ωB97M-V//ωB97X-D3(BJ) predicts that the reaction RuHF(g) + e⁻ → RuF(g) + H⁻(g) (remark: not checked against measurements; unsure, as CCSD(T) disagrees; a ground state's spin is unsure) has a thermodynamic threshold energy at 0 K of 1.79 eV.

ωB97X-D3(BJ) gives the transition state of the gas-phase ligand metathesis of SiH2I2 with SiH2Cl2 yielding SiHClI2 and SiH3Cl (on the S = 0 spin surface) an imag. freq. (abs. value) of 146 cm-1, an additional inter-reactant Si–Si bond distance of 2.87 Å, an additional inter-reactant Si–Si bond order (Mayer) of 0.20 and a total Hirshfeld charge of the reactant 1 fragment of 0.07 e.

PBEsol (partly with r2SCAN force constants) + T-matrix and Boltzmann transport gives interstitial H in zinc-blende InP [F-43m] (charge +1, no free-carrier scattering, 1e20 defects/cm³) (remark: the same calculation in r2SCAN missed its lab check on dopants that give free carriers; the defect's scattering is probably a little low; rough, as an atom is too loosely held to be harmonic) a lattice thermal conductivity (T = 300 K, boundary mean free path Λb = 20 nm) of 3.51 W m-1 K-1, a lattice thermal conductivity (T = 300 K, boundary mean free path Λb = 100 nm) of 6.90 W m-1 K-1 and a lattice thermal conductivity (T = 300 K, boundary mean free path Λb = 1000 nm) of 11.1 W m-1 K-1.

DFT-r2SCAN predicts that P at the Σ5 (001) twist GB in fcc Cu (one impurity atom per 0.64 nm²) (remark: only its sign was checked against measurements) has a change in ideal work of separation per segregant atom, Rice-Wang thermodynamic model, segregant at its most favourable site on either fracture surface (negative if embrittling) of -0.76 eV and a ΔW_sep per unit area with the solute on its preferred fracture surface, at the most stable site of -0.19 J m-2.

non-spin-polarized r2SCAN+rVV10//rev-vdW-DF2 gives the reaction HN(CH3)2* → N(CH3)2* + H* on hexagonal MoSi2(10-11) (remark: the same calculation in rev-vdW-DF2 missed its lab check; these minima needn't be the lowest) a forward Eb with the local minimum just ahead of the TS on the path as initial state of 0.493 eV and a reverse Ea from the product-side minimum next to the TS of 0.720 eV.

DFT-r2SCAN gives a Ga atom (bonded to 5 O; to 4 O without the defect; 3.67 Å from the defect) at an O vacancy (charge +2; the missing O was bonded to 3 Ga; nearest metals Ga at 2.2 Å, Ga at 2.2 Å, Ga at 2.8 Å, Ga at 3.3 Å and Zn at 3.4 Å) in non-crystalline Ga-Zn oxide of metal composition Ga:Zn = 2:1 (remark: such values missed their lab check; a learned potential made the glass; includes a lasting rearrangement of the glass; the sign means little, as η is near 1) a ⁷¹Ga QCC (C_Q) of -20.0 MHz and a quadrupolar asymmetry of 0.92.

scalar-relativistic r2SCAN gives an isolated pair of neutral H and Si atoms (lowest electronic state found) an energy of the highest occupied orbital at an internuclear distance of 0.05 Å of -6.69 eV, an energy of the highest occupied orbital at an internuclear distance of 0.07 Å of -6.64 eV, an energy of the highest occupied orbital at an internuclear distance of 0.1 Å of -6.54 eV, an energy of the highest occupied orbital at an internuclear distance of 0.125 Å of -6.48 eV, an energy of the highest occupied orbital at an internuclear distance of 0.15 Å of -6.43 eV and an energy of the highest occupied orbital at an internuclear distance of 0.2 Å of -6.38 eV.

HSE06 on r2SCAN geometries predicts that an O atom (bonded to 2 In and 1 Ga; 1.80 Å from the defect) at interstitial H (charge +1; as a hydroxyl; nearest metals Zn at 2.5 Å, In at 2.6 Å, Ga at 2.6 Å, In at 2.7 Å and In at 3.0 Å) in amorphous In-Ga-Zn oxide (In:Ga:Zn = 4:1:1) (remark: such values missed their lab check; a learned potential made the glass) has a ¹⁷O QCC (C_Q) of -3.01 MHz.

DD-r2SCAN gives a substitutional manganese impurity at the silicon site in β-Si3N4 (N↑ − N↓ equivalent to 3 μB at q = 0 and 4 μB at q = -1) (remark: such values missed their lab check) a spectral width of the emission at T = 0 K (e⁻ capture, initial q = 0) of 0.64 eV and a PL FWHM (0 K, hole capture, initial charge -1) of 0.56 eV.

harmonic transition-state theory on optB88-vdW//rev-vdW-DF2 predicts that Sc(CH3)I2* → ScI2* + CH3* on Al/Sc-terminated Al3Sc(111) (remark: the same calculation in rev-vdW-DF2 missed its lab check on barriers) has a log10 of the forward rate constant in s⁻¹ at 200 °C of 6.3, a log10 of the forward rate constant in s⁻¹ at 300 °C of 7.4, a log10 of the forward rate constant in s⁻¹ at 400 °C of 8.2 and a common logarithm of the rate constant of the back reaction in s⁻¹ per site, at 300 °C and unit coverages of 9.9.

DFT-HSE06 gives interstitial W in 4H-SiC [P63mc] (net spin 1 μB at charge +3 and 0 μB at charge +2) (remark: such values missed their lab check) an E(q = +3, Req of q = +2) − E(q = +3, Req of q = +3) of 0.38 eV, a Huang-Rhys parameter for charge state +3, from the relaxed geometry of charge state +2 of 11, a ħω_eff, charge state q = +3, along the +3/+2 configuration coordinate of 29 meV, an E(q = +2, Req of q = +3) − E(q = +2, Req of q = +2) of 0.42 eV, a Huang-Rhys parameter for charge state +2, from the relaxed geometry of charge state +3 of 11 and a ħω_eff, charge state q = +2, along the +3/+2 configuration coordinate of 30 meV.

rev-vdW-DF2 predicts that TaF5 adsorbed on the clean W(110) surface (adsorbed as the whole molecule, 0.88 per square nanometre) (remark: at best metastable, as a reacted form is lower in r2SCAN+rVV10) has a minimum Ta-W distance between adsorbate Ta and surface W of 2.80 Å.